Computed values

With GGA-PBEsol, we obtain for Mn_Fe (next to 8 Co and 4 Ni) in Fe2Co3Ni3 [P-4m2] (on 1 of 8 sublattice sites) an energy of substitution of 0.29 eV. Calculations on I_Te (site 1 of 3) in Y3GeTe2 [C2/m] (on 1 of 12 sublattice sites) with r²SCAN yield an energy of substitution of 1.26 eV. With BLYP, we obtain for Ru_Cu in CuBC4N4 [P-43m] (on 1 of 4 sublattice sites) (remark: doubtful: it includes the strain energy of another functional's geometry) an energy of substitution of 2.46 eV. Calculations on Pd_Sn in kesterite-type Cu2ZnSnSe4 (on 1 of 4 sublattice sites) with PET-OMat-S (machine-learned potential) yield an energy of substitution of 1.27 eV. Calculations on Ir_Pt in Ti2Pt2Pd [P4/mbm] (on 1 of 12 sublattice sites) with SevenNet-l3i5 (machine-learned potential) yield an energy of substitution of 0.13 eV. Calculations on Si_Ge in Pd6Ge2As [P31m] (on 1 of 12 sublattice sites) with r²SCAN yield an energy of substitution of -0.37 eV. With HSE, we obtain for C_N (site 2 of 2) in Ga6N2PAs3 [P1] (on 1 of 4 sublattice sites) an energy of substitution of 1.62 eV. Calculations on Zn_Al (site 2 of 7) in InAl7As8 [R3m] (on 1 of 21 sublattice sites) with OFR2 (remark: doubtful: it includes the strain energy of another functional's geometry) yield an energy of substitution of 1.13 eV. Calculations on Li_Mg in CaMgLaAg [P4mm] (on 1 of 8 sublattice sites) with GGA-PBEsol yield an energy of substitution of 0.26 eV. Calculations on Ga substituting for Hg (site 1 of 2) in MgCd3Hg2Te6 [P1] (1 in 4) with r²SCAN yield an energy of substitution of 0.32 eV. With GGA-PBEsol, we obtain for Ni substituting for Mn in NaMnSi2O6 [C2/c] (1 in 4) an energy of substitution of 2.07 eV. With PET-OMAD-S (machine-learned potential), we obtain for P_B (next to 1 B and 2 C) in YB2C [Pbam] (on 1 of 16 sublattice sites) an energy of substitution of 1.14 eV.